r²SCAN gives Ti2V4MoWGe4 (space group Cm) a volumetric mass density of 8.057 g/cm3, a mean nearest-neighbour (NN) spacing of 2.590 angstrom, a length of lattice vector a of 9.352 angstrom, a b-axis length of 6.203 angstrom, a lattice parameter c of 6.601 angstrom and a conventional-cell β of 110.6 deg.

HSE06 gives AlGaCu$_2$S$_4$ (space group Fmm2) a calculated band gap of 2.23 eV.